Simulation summary

Calculations on RbTiBr3 (space group P-1, No. 2) with r²SCAN+U+rVV10 yield an electron effective mass of 11.00 m_e.

Calculations on Y3AuAl2 (space group P4/mmm, No. 123) with DFT (r2SCAN) yield a states at the Fermi level of 0.61 per eV per atom.

Calculations on C8H4Br3N (space group P21/c, No. 14) with r²SCAN+rVV10 yield an electron effective mass of 5.40 m_e.

Calculations on ZrRhSi (space group P21/m) with DFT (r2SCAN) yield a volume of 16.0 Å³/atom.